* ordered Al1.5Ga0.5Se3 in Cm, no. 8, -1.5% biaxial strain in the (001) plane: HSEsol calculated lowest direct band-gap energy E_dir 2.753 eV
* Ca3Cr2O7 in I4/mmm: LDA (remark: not the ground state) density of electronic states g(E) within roughly 0.4 eV on either side of the Fermi level 0.472 states/eV per atom, spin polarization ratio near the Fermi energy 56.77 %, maximum atom-resolved spin moment 1.433 Bohr magnetons
* NpSi in P21/m, +3% biaxial strain in the (100) plane: HSE06 calculated Eg 0.0 eV
* NbVNi4 in Pmmn: HSE06 (remark: doubtful: it includes the strain energy of another functional's geometry) ΔEf -0.1 eV per atom
* TaMo3Se7Te in P3m1, no. 156: HSE06+D3(BJ) (remark: doubtful: it includes the strain energy of another functional's geometry) ΔEf -0.7 eV per atom
* Co5CuGa4 in P4/mmm: GAM magnetic moment 0.1 μB per atom
* AuAg4 in Immm, no. 71: optB86b-vdW density of electronic states g(E) within roughly 0.2 eV on either side of the Fermi level 0.256 states/eV per atom
* Ga4AlN3As2 in Cm, no. 8: HSE06 calculated Eg 0.0 eV
* LiUO3 in R-3c, no. 167: SevenNet-l3i5 (machine-learned potential) (remark: without LO-TO splitting) highest-frequency Γ mode without LO–TO splitting 579 cm-1
* Pb2SnZnTe4 in P4/mmm, at 2 GPa: PBEsol volume per atom 29 A^3/atom
* FePtNi14 in Amm2: HSE06 calculated Eg 0.0 eV
* CsMnC3N3 in Fm-3m, no. 225, -1.5% uniaxial strain along [111]: PBEsol density of electronic states g(E) within roughly 0.4 eV on either side of the Fermi level 0.232 states/eV per atom, spin polarization ratio near the Fermi energy -90.27 %, maximum atom-resolved spin moment 1.443 Bohr magnetons, strain energy Es 0.275 meV/atom, uniaxial stress (+ tensile, − compressive) -0.372 GPa
* Pt5Cu3 in P4/mmm, no. 123: PBEsol (remark: without LO-TO splitting) highest-frequency Γ mode without LO–TO splitting 237 cm-1
* Hf5Bi4 in I4/m, no. 87, +1.6% biaxial strain in the (001) plane: PBEsol calculated Eg 0.0 eV
* Pd2NiPtGe2 in P-4m2: LDA calculated Eg 0.0 eV
* Hf5Co in Cmmm, no. 65: HSE12 density of electronic states g(E) within roughly 0.2 eV on either side of the Fermi level 0.506 states/eV per atom
* CsNaBi2Ti4O12 in Amm2, no. 38, -1% biaxial strain in the (001) plane: PBEsol calculated lowest direct band-gap energy E_dir 2.376 eV
* ordered Ga0.5Al0.5As in P3m1, no. 156, on the lattice of InAlAs2: QSGW calculated lowest direct band-gap energy E_dir 1.421 eV
* RhGeS in P2_1/c, no. 14, on the lattice of RhSnS: PBEsol median of the optical transition energies 1.764 eV
* lanthanum hafnium oxide in C2/m, no. 12: MACE-MPA-0 (machine-learned potential) modulus of rigidity (Hill average) 25.70 GPa, Young's modulus (Voigt–Reuss–Hill average) 70.71 GPa, Poisson's ratio (Hill) 0.376, longitudinal acoustic velocity (polycrystalline average) 4.584 km s⁻¹, polycrystalline shear wave velocity 2.046 km s⁻¹, θD from elastic constants 260.5 K
* W3Sn in Pm-3n, no. 223: r2SCAN+rVV10 ΔEf 0.4 eV per atom
* Al2PoTe2 in Imm2: r2SCAN bulk modulus B0 25 GPa
* selenium(IV) oxide in Pmc2_1, no. 26, +2% biaxial strain in the (010) plane, other dimensions held: HSE06+D3 average distance from each atom to its closest neighbor 1.676 Å, distance from oxygen to the closest atom in its first coordination shell 1.614 Å, maximum distance from O to its first-shell neighbors 1.798 Å
* XeC2O4F2 in C2/m, no. 12: rVV10 distance from xenon to the closest atom in its first coordination shell 2.057 Å, maximum distance from Xe to its first-shell neighbors 2.057 Å